When diffusion of interstitial molybdenum in ditungsten carbide (W₂C) (P-31m) is calculated with r2SCAN (remark: not checked against measurements), the migration energy in the (001) plane is 0.87 eV, the Em (3D) is 1.13 eV and the highest saddle-point energy along the Mo diffusion path relative to bulk Mo is 6.74 eV. We ran PBEsol on diffusion of interstitial helium in wurtzite aluminum nitride (path: the lowest for long-range travel along one line, charge 0) (remark: not checked against measurements) and found that its diffusion barrier is 1.65 eV, its activation volume for migration (positive when the barrier increases with pressure) is 2.0 Å³, its dE_m/dε for in-plane biaxial strain, (001) plane (ε > 0 in tension) is -126 meV/% and its strain derivative of the migration barrier for uniaxial stress along [100] (tensile strain positive) is -44 meV/%. When diffusion of the interstitial H along the (211) twin boundary in C11b WSi2 is calculated with PBEsol (remark: not checked against measurements), the ΔEm ([1-20]) is 0.45 eV, the ΔEm ([21-5]) is 0.45 eV, the minimum migration barrier over directions, relative to the bulk value is 0.08 eV and the migration barrier in the easiest direction minus the bulk's, plus the segregation energy is -0.79 eV. We ran RPBE on the Ru vacancy on Al/Ru-terminated Os2Al3-type Ru2Al3(112) (ideal cut, lowest-energy termination) (remark: the same calculation in r2SCAN missed its lab check on pure metals' adatoms; a lower path may exist; this ideal face wouldn't be stable in equilibrium; uses lower magnetic states in which it wasn't relaxed) and found that its Em (⊥ [-110]) is 3.46 eV. When magnesium diffusion via vacancies in nickel monoaluminide (NiAl) (Pm-3m) (replacing aluminum, with an aluminum-site vacancy as its partner) is calculated with RPBE on r2SCAN geometries (remark: not checked against measurements; an upper bound; activation energies built on it missed their lab check), the Em (3D) is 1.79 eV and the maximum saddle-point energy of the dopant-moving jumps, with the lowest dopant–vacancy pair as zero is 1.41 eV. We ran PBEsol on diffusion of interstitial calcium in β-gallium oxide (C2/m) (path: the lowest for long-range travel along one line, charge +2) (remark: not checked against measurements) and found that its diffusion barrier is 0.74 eV. We ran RPBE on r2SCAN geometries on silver diffusion via vacancies in molybdenum mononitride (MoN) (Pnma) (substituting for Mo, with an Mo vacancy partner, cell setting b < c < a) (remark: not checked against measurements; the perfect host can distort, which makes this less sure; a structure wasn't relaxed in its final electronic state; activation energies built on it missed their lab check) and found that its migration barrier Em (∥ [010]) is 2.84 eV, its upper bound on the migration barrier within the (100) plane is 2.89 eV, its upper bound on the migration barrier for three-dimensional diffusion is 3.25 eV and its maximum saddle-point energy of the dopant-moving jumps, with the lowest dopant–vacancy pair as zero is 0.08 eV. We ran PBEsol on r2SCAN geometries on yttrium diffusion via vacancies in nickel monosilicide (NiSi) (Pnma) (substitutional on the Ni site, paired with a Ni vacancy, b < a < c setting) (remark: not checked against measurements; activation energies built on it missed their lab check) and found that its migration barrier Em (∥ [010]) is 2.28 eV, its upper bound on the migration barrier within the (001) plane is 2.98 eV, its upper bound on the migration barrier for three-dimensional diffusion is 3.40 eV and its maximum saddle-point energy of the dopant-moving jumps, with the lowest dopant–vacancy pair as zero is 2.28 eV.